DFT results

formula; system; method; remark; minimum formation energy among the sites for charge +2 [eV]; minimum formation energy among the sites for charge 0 [eV]
low-density amorphous InGaZnO₄ (5.24 g/cm³) with an O vacancy; 168-atom sample no. 4, Fermi level at the conduction band minimum, against ½O2; HISS; "a learned potential made the glass; not checked against measurements"; 3.01; 2.92